Computed values

H$_2$O + I → HI + OH reaction with all species adsorbed on Rh(111) by rev-vdW-DF2 => breaking O-H bond distance at the TS 2.14 Å, H···I distance in the TS geometry (bond making) 1.70 Å, magnitude of the imaginary frequency at the transition state in the rigid-slab approximation 45 1/cm, net QTAIM charge on the adsorbate in the transition state -0.20 e, ΔZPE‡ (forward) -0.14 eV
the reaction MoO(OH)Cl2* → MoO2Cl2* + H* on Mo(110) by rev-vdW-DF2 => breaking O-H bond distance at the TS 1.21 Å, magnitude of the imaginary frequency at the transition state in the rigid-slab approximation 1321 1/cm, net QTAIM charge on the adsorbate in the transition state -2.29 e, ΔZPE‡ (forward) -0.18 eV
loss of one H atom from adsorbed H$_2$O to the Ru(10$\bar{1}$5) surface, leaving OH* and H* by rev-vdW-DF2 => breaking O-H bond distance at the TS 1.33 Å, magnitude of the imaginary frequency at the transition state in the rigid-slab approximation 1314 1/cm, net QTAIM charge on the adsorbate in the transition state -0.33 e, ΔZPE‡ (forward) -0.21 eV